DFT results

- LaMg₃Ag₂ [C2/m, no. 12]: r2SCAN formation energy -0.17 eV per atom
- RaSi₄O₉ [P-6c2, no. 188]: r2SCAN formation energy -3.08 eV per atom
- Na3Tm2ScSe6 [C2/m]: r2SCAN formation energy -1.94 eV per atom
- RaGdAgSe₃ [Cmcm, no. 63]: r2SCAN+rVV10 formation energy -1.77 eV per atom
- HfGa₃Al₂ [Cmmm, no. 65]: r2SCAN formation energy -0.18 eV per atom
- Zr2Co2Zn [Immm]: r2SCAN formation energy -0.27 eV per atom
- Ca₄LaPd₂ [P2₁/m, no. 11]: r2SCAN formation energy -0.39 eV per atom
- RhPdAl₂ [P4/mmm, no. 123]: r2SCAN formation energy -1.01 eV per atom
- Ti2VO5 [Cmcm]: r2SCAN+U formation energy -3.02 eV per atom
- Ag₅InSn [P4/mmm, no. 123]: r2SCAN formation energy 0.06 eV per atom
- Gd₂Ni₁₂P₇ [P-6, no. 174]: r2SCAN formation energy -0.79 eV per atom
- SrMg₂Al₂ [I4/mmm, no. 139]: r2SCAN formation energy -0.15 eV per atom
- Y₇Co₆Sn₂₃ [P-3m1, no. 164]: r2SCAN formation energy -0.36 eV per atom
- NaLaTc₂O₈ [I-4, no. 82]: r2SCAN formation energy -2.13 eV per atom
- C12H16O7 [P-1]: r2SCAN+rVV10 formation energy -0.43 eV per atom
- Hg₂SiF₅ [Cm, no. 8]: r2SCAN+rVV10 formation energy -2.47 eV per atom
- Mn₆O₅F₇ [P1, no. 1]: r2SCAN+U formation energy -2.44 eV per atom
- BaAu₃Bi [C2/m, no. 12]: r2SCAN+rVV10 formation energy -0.49 eV per atom
- DyAl [Pbcm]: r2SCAN formation energy -0.49 eV per atom
- C₂₀H₁₄ClFeNO₂ [P-1, no. 2]: r2SCAN+rVV10 formation energy -0.06 eV per atom
- Ba₃Cu₂PuO₉ [C2/m, no. 12]: r2SCAN+U formation energy -2.31 eV per atom
- Tl₂Gd₃Cu₅S₈ [Cm, no. 8]: r2SCAN formation energy -1.19 eV per atom
- CeRhGe [Pnma, no. 62]: r2SCAN formation energy -0.95 eV per atom
- Y₃Fe₇Co₂ [R-3m, no. 166]: r2SCAN formation energy -0.04 eV per atom
- Ba2ScO3F [P4/nmm]: r2SCAN formation energy -3.55 eV per atom
- C₆H₁₄ClEuN₁₀O₇ [P-1, no. 2]: r2SCAN+rVV10 formation energy -0.62 eV per atom
- Zr₂FeIr [Fm-3m, no. 225]: r2SCAN formation energy -0.55 eV per atom
- Rb₂VI₄Cl₂ [C2/m, no. 12]: r2SCAN+U+rVV10 formation energy -1.25 eV per atom
- Rb2RuF8 [C2/m]: r2SCAN formation energy -2.25 eV per atom
- Cr [Im-3m]: r2SCAN formation energy 0.00 eV per atom
- ZrPt5As [P4/mmm]: r2SCAN formation energy -0.76 eV per atom
- BaCdIO₆ [P312, no. 149]: r2SCAN formation energy -1.19 eV per atom